First-principles data

crystal & symmetry & case & theory & remark & result \\
\hline
Ru(10-11) slab with a NO adsorbate layer & - & in-plane cell area 0.93 nm² & rev-vdW-DF2 & - & work function at an adsorbate density of 1.1 nm⁻² 5.35 eV; Bader net charge per adsorbed species (mean) at 1.1/nm² -0.97 e; work function at an adsorbate density of 3.2 nm⁻² 5.64 eV; Bader net charge per adsorbed species (mean) at 3.2/nm² -0.95 e; work function at an adsorbate density of 4.3 nm⁻² 5.69 eV; Bader net charge per adsorbed species (mean) at 4.3/nm² -0.79 e \\
CH$_3$CH(CH$_3$)O adsorbed on Si/Ti-terminated Ti$_5$Si$_3$(0001) & - & in-plane cell area 1.44 nm² & rev-vdW-DF2 & the surface itself rearranges; a forced packing, past saturation; the program warned about an electronic state & work function at an adsorbate density of 6.3 nm⁻² 3.10 eV; Bader net charge per adsorbed species (mean) at 6.3/nm² -0.61 e \\
nickel monoaluminide & Pm-3m & freestanding [111]-oriented nanowire, 0.65 nm in diameter,, 14 atoms/cell, cell formula Al$_7$Ni$_7$ & RPBE on rescaled r²SCAN geometries & this method missed its lab check on elements' work functions & electron work function 4.27 eV \\
Al3Sc & Pm-3m & free-standing 1.89 nm thick (111) film, 8 atomic layers, with 3.5 O atoms/nm² adsorbed in an ordered layer on the top face & RPBE on rescaled r²SCAN geometries & this method missed its lab check on elements' work functions & electron work function W, mean of the top and bottom sides 4.16 eV \\
an adlayer of EtCp on Mo(110) & - & 1.75 nm² cell & rev-vdW-DF2 & - & work function at an adsorbate density of 0.6 nm⁻² 4.31 eV; Bader net charge per adsorbed species (mean) at 0.6/nm² -0.96 e; work function at an adsorbate density of 1.1 nm⁻² 3.83 eV; Bader net charge per adsorbed species (mean) at 1.1/nm² -1.04 e; work function at an adsorbate density of 1.7 nm⁻² 3.53 eV; Bader net charge per adsorbed species (mean) at 1.7/nm² -1.08 e \\
Ir(111) slab with an OH adsorbate layer & - & in-plane cell area 1.03 nm² & rev-vdW-DF2 & at best metastable in rev-vdW-DF2; lies above a mixture of thinner and denser layers in rev-vdW-DF2 & work function at an adsorbate density of 3.9 nm⁻² 5.50 eV; Bader net charge per adsorbed species (mean) at 3.9/nm² -0.40 e; work function at an adsorbate density of 9.7 nm⁻² 5.87 eV; Bader net charge per adsorbed species (mean) at 9.7/nm² -0.39 e \\
pseudomorphic Pt on Ag(110) & - & 1 monolayer & r²SCAN+rVV10 & - & work function, φ 5.33 eV; d$_{min}$(first layer–Ag_sub) 2.69 Å; atoms-in-molecules (AIM) charge per atom of the first layer -0.30 e; size of the outermost atomic layer's Hirshfeld spin moment, per atom 0.00 μ_B; top-layer ε$_d$ relative to E$_F$ -1.54 eV \\
copper dialuminide & I4/mcm & suspended (110)-oriented film, 1.41 nm in thickness,, 13 atomic planes, both surfaces truncated at the Al plane 1.35 Å above the next Al plane & RPBE on rescaled r²SCAN geometries & this method missed its lab check on elements' work functions & electron work function 4.26 eV \\
atomic phosphorus adsorbed as a layer on Si-terminated Mo$_3$Si(110) & - & in-plane cell area 1.35 nm² & rev-vdW-DF2 & at best metastable in rev-vdW-DF2 & work function at an adsorbate density of 17.7 nm⁻² 4.58 eV; Bader net charge per adsorbed species (mean) at 17.7/nm² -0.33 e; work function at an adsorbate density of 18.5 nm⁻² 4.68 eV; Bader net charge per adsorbed species (mean) at 18.5/nm² -0.25 e \\
an adlayer of OH on N-terminated ε-TaN(10-11) & - & 1.12 nm² cell & rev-vdW-DF2 & - & work function at an adsorbate density of 7.1 nm⁻² 3.93 eV; Bader net charge per adsorbed species (mean) at 7.1/nm² -0.62 e; work function at an adsorbate density of 8.9 nm⁻² 4.27 eV; Bader net charge per adsorbed species (mean) at 8.9/nm² -0.62 e; work function at an adsorbate density of 10.7 nm⁻² 4.62 eV; Bader net charge per adsorbed species (mean) at 10.7/nm² -0.60 e \\
an adlayer of atomic C on Si-terminated NiSi2(111) & - & 1.15 nm² cell & rev-vdW-DF2 & the surface itself rearranges & work function at an adsorbate density of 8.7 nm⁻² 4.78 eV; Bader net charge per adsorbed species (mean) at 8.7/nm² -2.22 e; work function at an adsorbate density of 9.5 nm⁻² 4.40 eV; Bader net charge per adsorbed species (mean) at 9.5/nm² -2.28 e; work function at an adsorbate density of 10.4 nm⁻² 4.54 eV; Bader net charge per adsorbed species (mean) at 10.4/nm² -2.19 e \\
PtAl & P2$_1$3 & suspended (100)-oriented film, 0.24 nm in thickness,, 2 atomic layers thick, both Al/Pt surface layers 0.92 Å above the subsurface Al/Pt layer as cut & PBEsol on rescaled r²SCAN geometries & this method missed its lab check on elements' work functions & electron work function 5.05 eV \\